First-principles data

r²SCAN+rVV10 predicts that single palladium adatom on suspended monolayer InSe without defects (at the highest point of the minimum-energy path through the sheet) has a distance from the sheet's mid-plane of 1.14 Å, a Bader charge of Pd of -0.25 e, a Hirshfeld moment of Pd of 0.00 μB, a net spin moment of 0 μB, a shortest Pd-In distance of 2.58 Å and a shortest Pd-Se distance of 2.79 Å.
r2SCAN meta-GGA predicts that an ordered alloy with As on 1 of 8 Si sites in Si (Fd-3m) (neutral Si7As cell of symmetry P-43m, in tension along [111], other stresses relaxed) has a volume change (at 15% tensile strain) of 9.6 %, a volume change (at 17.5% tensile strain) of 11.6 %, a volume change (at 20% tensile strain) of 13.6 %, a volume change (at 22.5% tensile strain) of 16.0 % and a volume change (at 25% tensile strain) of 18.3 %.
r2SCAN meta-GGA gives the Ru-P pair (Ru on Cu's site and P on Cu's site) in Cu (Fm-3m) (108-site supercell, 3.63 Å apart, on lattice sites 3.57 Å apart, sharing 4 host neighbours) a shortest P-Cu distance of 2.52 Å and a displacement of P off the lattice site of 0.01 Å.
rev-vdW-DF2 with HSE06 band edges predicts that a potassium interstitial defect (K$_{i}$) in CuAu-I GaAlAs$_2$ (ordered alloy, elemental reference states for all atomic chemical potentials) (remark: a lower state may be missing; not checked against measurements) has a formation energy with Fermi level in mid gap of 2.44 eV and a most stable charge with Fermi level in mid gap of 1 e.
r2SCAN meta-GGA predicts that an O atom (bonded to 2 Ga and 1 Zn; 3.28 Å from the defect) at an O vacancy (charge +2; the missing O was bonded to 3 Ga; nearest metals Ga at 2.3 Å, Ga at 2.3 Å, Ga at 2.6 Å, Ga at 2.8 Å and Ga at 3.5 Å) in amorphous Ga-Zn oxide (Ga:Zn = 5:1) (remark: such values missed their lab check; a learned potential made the glass) has a quadrupole coupling C_Q of ¹⁷O of 4.90 MHz and a field-gradient asymmetry η of 0.20.
r2SCAN meta-GGA gives gallium on the zinc site adjacent to a missing zinc atom (GaZn–VZn) in InGaZnO$_4$ (P2/m, no. 10) (Ga and Zn ordered in rows, charge -1, atom: Ga with 5 O at 1.88 to 2.03 Å, part of the defect) a Bader charge of Ga (ground state) of 1.94 e and a change in the Bader charge of Ga (from the perfect crystal) of 0.01 e.
r²SCAN ΔSCF on r²SCAN+rVV10 geometries predicts that an N atom (in C9H16HfN2; bonded to 2 C and Hf) of the adsorbed product of the step O-Hf(C5H5)(NMe2)2* + H → O-Hf(C5H5)(NMe2)(NMeCH2)* + H2 (earlier: HfCp(NMe2)3 binds at O-H and loses NMe2 as HNMe2) on α-cristobalite SiO2(101) with 4.9 single silanols per nm² (coverage 0.61 per nm²) (remark: its lab check passed, but had no case like this; the product may have lower forms) has a core-level N 1s binding energy (from the vacuum level of the adsorbate-free surface, calibrated to one measured line) of 403.97 eV.
ωB97M-V//ωB97X-D3(BJ) gives gaseous W(CO)3⁻ (anion of: tricarbonyltungsten) a ground-state spin multiplicity of 2.
r²SCAN with HSE06 band edges + a polaron self-interaction correction predicts that Bi on Si's site in α-Si3N4 (P31c) (on the 6c site with 4 N neighbours at a mean 1.74 Å) (remark: a charge may not be stable; this method missed its lab check on levels) has a zero phonon line (electron capture at charge 0) of 3.60 eV, a relaxation energy (electron capture at charge 0) of 0.90 eV, a mean phonon energy (electron capture at charge 0) of 90 meV, a lower bound on the Huang Rhys factor (electron capture at charge 0) of 10.0, a classical barrier to nonradiative capture (electron capture at charge 0) of 2.04 eV and an emission width at 300 K (electron capture at charge 0) of 0.69 eV.
r²SCAN+rVV10 on rescaled r²SCAN geometries gives F trapped at a vacancy of Os in OsAl (Pm-3m, no. 221) (F adjacent to 2 Al, relative to the defect-free crystal and gas-phase F$_2$, pure Os as reservoir for the removed Os) (remark: not checked against measurements) a solution energy (without zero-point energy) of -0.54 eV and a solution energy (with zero-point energy from r2SCAN) of -0.54 eV.
transition-state theory on rev-vdW-DF2//r²SCAN+rVV10 gives bis(diethylamino)silane adsorbed on a full inhibitor layer of (dimethylamino)trimethylsilane (bound by SiMe3(NMe2) → SiC5H14N* + ½ H2; 2.0 per nm²), less one molecule per cell, on bare molybdenum(110) (surface cell area 1.54 nm², p = 10 Pa) (remark: not checked against measurements; with estimated vibrations) a log10 of the equilibrium fractional coverage by the intact molecule, ignoring reactions (250 °C) of 0.0.
scalar-relativistic MP2 gives the isolated neutral Mg–Cs diatomic system (collision: head-on, energy: CM frame, electronic state: lowest found) (remark: not checked against measurements) a distance of closest approach (at 1 eV) of 2.905 Å, a distance of closest approach (at 3 eV) of 2.367 Å, a distance of closest approach (at 10 eV) of 1.833 Å, a distance of closest approach (at 30 eV) of 1.452 Å, a distance of closest approach (at 100 eV) of 1.065 Å and a distance of closest approach (at 300 eV) of 0.790 Å.
r²SCAN-D4//ωB97X-D3(BJ) gives the reactant complex (RC) for the ligand-exchange reaction NbCl$_5$ + Al(C$_2$H$_5$)$_3$ → Nb(C$_2$H$_5$)Cl$_4$ + Al(C$_2$H$_5$)$_2$Cl in the gas phase (spin multiplicity 1) (remark: not checked against measurements) an enthalpy at 298 K relative to the separated reactants of -34.9 kJ/mol.
RPBE ΔSCF on r²SCAN+rVV10 geometries gives a surface Co atom (bonded to 2 H and 9 Co; 0.1 Å above the adsorbate-free surface's top heavy atom) beside reacted AsH3 (split into As (on Co) and 3 × H (on Co)) on clean (0001) surface of cobalt (θ = 1.19 nm⁻²) (remark: its lab check passed, but had no case like this; its calibration, in a metal, may not carry over; other products may be lower; about the mean of a spin-split line) a core-level Co 2p3/2 binding energy (from the Fermi level, calibrated to one measured line) of 778.21 eV.
PBEsol + Boltzmann transport with a constant relaxation time predicts that Pt3O4 (Pm-3n) (r2SCAN structure) (remark: the same calculation in r2SCAN missed its lab check on Hall coefficients for a constant mean free path) has an ordinary weak-field Hall coefficient at 295 K (negative if electron-like) of 1.78 ×10⁻¹⁰ m³/C.
transition-state theory on ωB97M-V//PBE0-D3(BJ) predicts that the gas-phase reaction Ru(dmpd)2 + H2 → Ru(dmpd)H + Hdmpd (dmpd: 2,4-dimethylpentadienyl) (remark: not checked against measurements; the saddle lies below the separated products; oxidative addition wasn't searched) has a log10 of the rate per molecule in s⁻¹ under 100 Pa of the co-reactant (200 °C) of -11.7, a log10 of the rate per molecule in s⁻¹ under 100 Pa of the co-reactant (300 °C) of -7.5 and a log10 of the rate per molecule in s⁻¹ under 100 Pa of the co-reactant (400 °C) of -4.6.